[OFR2] Mg2AlSbN4 (space group Pmn21), +0.75% uniaxial strain along [001]: calculated smallest direct gap = 1.808 eV
[r2SCAN] ordered LiGaS1.5Te0.5 (space group C2): calculated smallest direct gap = 3.032 eV
[HSE06] Ag3TaSSe3 (space group R3m), ε_biax = -1% in the (11-20) plane: calculated smallest direct gap = 3.076 eV, hole mass (harmonic mean over directions) = 0.681 m_e, energy relative to the unstrained cell = 0.771 meV/atom, mean in-plane stress, positive in tension = -0.370 GPa
[HSE06] 3R-CuInO2: calculated smallest direct gap = 2.647 eV, hole mass (harmonic mean over directions) = 2.416 m_e
[r²SCAN+rVV10] CdBi2O6 (space group P-31m): calculated smallest direct gap = 0.531 eV
[SCAN0] CH4N2S (space group P21/c): calculated smallest direct gap = 6.512 eV
[mTASK] Ge7Se6Te (space group C2/m): calculated smallest direct gap = 0.367 eV
[LDA (VWN)] Ba2BiAsO6 (space group Fm-3m): calculated smallest direct gap = 2.454 eV
[r²SCAN0] C12H12N2Te2 (space group P-1), at 2 GPa: calculated smallest direct gap = 2.801 eV
[RS-DDH] C6H14Cl2N2O2Zn (space group P-1): calculated smallest direct gap = 7.667 eV
[HSE06] KBa2O6I (space group Fm-3m): calculated smallest direct gap = 5.085 eV
[r2SCAN] ZrSnSe2S2 (space group P-4), ε_biax = +2.4% in the (110) plane: calculated smallest direct gap = 1.305 eV
[HSE06] BaGe3O4 (space group P-62c): calculated smallest direct gap = 3.080 eV
[HSE06] MgTiO3 (space group P4mm): calculated smallest direct gap = 4.922 eV; vs lab value: MgTiO3 (geikielite, R-3): band gap 3.7 eV
[r²SCAN+rVV10] Sn3O4 (space group P21/c), -1.5% uniaxial strain along [001]: calculated smallest direct gap = 2.356 eV
[HSE06] SrAg2SnS3Se (space group P1), uniaxial strain ∥ [010]: +1.5%, transverse dimensions constant (remark: doubtful: a control may not isolate what it is meant to, or may not be quite as described): calculated smallest direct gap = 1.891 eV, energy relative to the unstrained cell = 0.646 meV/atom, uniaxial stress, positive in tension = 0.629 GPa